First-principles data

DFT-PBEsol gives silica (SiO2) (space group P6_322) (-0.8% [11-20] uniaxial strain) a mean electron mass of 0.56 electron masses. In experiments on SiO2 (amorphous), the electron mass is 0.5 m_e (film, tunnelling effective mass, thermally grown thin oxide, Fowler-Nordheim tunnelling).